Calculated properties

With DFT (r2SCAN), we obtain for Rb2Cu2PuS4 (C2/m) a formation energy of -1.30 eV/atom.

Calculations on CaPd₂Zn (R3̄m) with DFT (r2SCAN) yield a formation energy of -0.62 eV/atom.

With DFT (r2SCAN), we obtain for Sc₄CoCu₂Zn (R3̄m) a formation energy of -0.30 eV/atom.

Calculations on CsNaZn₂Br₆ (C2/c) with r²SCAN+rVV10 yield a formation energy of -1.35 eV/atom.